GaAlSb2 in P3m1
functional: r2SCAN
electron effective mass m*: 0.10 m₀

C2H4N2S2 in No. 14
functional: vdW-DF2
electron effective mass m*: 1.20 m₀

ordered Mg1.5Zn0.5PbS2Se in No. 1
functional: r2SCAN
electron effective mass m*: 0.60 m₀

K2HgGeSe4 in I-42m
functional: HLE16
electron effective mass m*: 0.69 m₀

β-V2O5, +3% strain applied along the [010] axis
functional: r2SCAN+D3(BJ)
remark: doubtful: the result may have an error that comes from the set-up or the analysis
electron effective mass m*: 1.20 m₀

ordered Mg0.5Hg0.25Zn0.25S in No. 121, +1.5% shear, axes [100] and [001]
functional: PBEsol
electron effective mass m*: 0.19 m₀

ordered CdMo0.5W0.5O4 in No. 82
functional: r2SCAN
electron effective mass m*: 0.93 m₀

Cl in No. 61, at 2 GPa
functional: r2SCAN+rVV10
electron effective mass m*: 1.15 m₀

C4F6 in No. 166, at 1.5 GPa
functional: LDA
remark: doubtful
electron effective mass m*: 5.22 m₀

CHF3 in P63, at 3 GPa
functional: rVV10
electron effective mass m*: 3.58 m₀

tetragonal PbTiO3 in P4mm, +2.25% shear strain between [110] and [001]
functional: r2SCAN
remark: doubtful
electron effective mass m*: 0.99 m₀

C6H4BrNO3 in P21/c, at 1 GPa
functional: r2SCAN+rVV10
remark: doubtful
electron effective mass m*: 1.92 m₀

Lu8O8H7F in R3m, at 20 GPa
functional: PBEsol
electron effective mass m*: 0.81 m₀

Ca4BiSe2Cl in No. 139
functional: r2SCAN
remark: doubtful
electron effective mass m*: 0.43 m₀

C4H10Br2CuN10 in P-1, at 2 GPa
functional: LDA
remark: doubtful
electron effective mass m*: 3.96 m₀

LaI3, 2D sheet
functional: HSE06
electron effective mass m*: 1.00 m₀

CdPbSSe in No. 160
functional: LDA
electron effective mass m*: 0.20 m₀

ScAg2BiS4 in No. 10
functional: AK13
electron effective mass m*: 0.28 m₀

AgCd2AlTe4 in No. 121
functional: HSE06
electron effective mass m*: 0.12 m₀

low cristobalite (SiO2)
functional: HSE06
electron effective mass m*: 0.54 m₀
observed: SiO2 (amorphous): electron mass = 0.5 m_e (film, tunnelling effective mass, thermally grown thin oxide, Fowler-Nordheim tunnelling)

NaCl3 in No. 166, +1% strain along the [1-100] axis, no transverse cell relaxation
functional: MS1
electron effective mass m*: 0.77 m₀

Na5H4F in No. 166, (0001) plane strained biaxially by +0.5%
functional: mBJ
electron effective mass m*: 0.66 m₀

Rb2LiInH6 in No. 225
functional: HSE12
electron effective mass m*: 0.39 m₀

CdHgZn4Te6 in No. 156
functional: PBEsol
electron effective mass m*: 0.05 m₀

ordered Ga0.625Al0.375Sb in No. 160
functional: r2SCAN
electron effective mass m*: 0.05 m₀

YbOCl in No. 166
functional: rev-vdW-DF2
electron effective mass m*: 1.32 m₀

CaCdPH in No. 186
functional: PBEsol
electron effective mass m*: 0.44 m₀

ordered In0.5Ga0.5P0.5As0.5 in No. 25, (001) plane strained biaxially by -0.8%
functional: r2SCAN
electron effective mass m*: 0.06 m₀

Hf2SnSSe5 in P3m1, +2% biaxial strain in the (0001) plane, other dimensions held
functional: rev-vdW-DF2
electron effective mass m*: 0.47 m₀

Bi2Sb2STe5 in R3m
functional: rev-vdW-DF2
remark: doubtful: the gap is so narrow that the bands may be inverted
electron effective mass m*: 0.16 m₀

CaHgAs in C2/m
functional: PBEsol+D3
remark: doubtful: the gap is so narrow that the bands may be inverted
electron effective mass m*: 0.18 m₀

N in No. 63, at 4.5 GPa
functional: r2SCAN+D3(BJ)
electron effective mass m*: 1.44 m₀